DFT results

Task: estimate the r2SCAN result for an O atom (bonded to 3 In and 1 Zn; 3.35 Å from the defect) at interstitial H (charge -1; as a hydroxyl; nearest metals In at 2.7 Å, In at 2.8 Å, In at 2.8 Å, Ga at 2.8 Å and Ga at 2.9 Å) in reduced-density amorphous InGaZnO4 (ρ = 4.75 g cm⁻³) (remark: such values missed their lab check; a learned potential made the glass; it may ionize in a larger cell; metals trap two of the electrons, and in HSE06 such forms are almost never as stable as charge +1; includes a lasting rearrangement of the glass; the sign means little, as η is near 1).
Answer: ¹⁷O quadrupolar coupling constant C_Q 1.64 MHz and asymmetry parameter of the nuclear quadrupole interaction 0.97